First-principles data

BaGa2Ge2 (Cmcm) by r2SCAN => ΔH<sub>f</sub> -0.47 eV per atom
Sr<sub>6</sub>SbS<sub>4</sub> (Cmcm, no. 63) by r²SCAN+rVV10 => ΔH<sub>f</sub> -2.06 eV per atom